formula	space group	case	method	remark	substitutional energy [eV]
delafossite AgAlO2	R-3m	In substituting for Al, 1 in 7	MACE-MPA-0 (machine-learned potential)	-	4.18
TiMo	Pm-3m	V substituting for Mo, 1 in 16	MACE-MPA-0 (machine-learned potential)	-	0.26
scandium indium nitride Sc2InN3	I4/mmm, tetragonal	C incorporated on the N sublattice (next to 4 In and 2 Sc), site fraction 1/15	DFT-PBE	-	3.17
YNbO4	P21	La substituting for Y, 1 in 4	PW91	doubtful: it includes the strain energy of another functional's geometry	0.57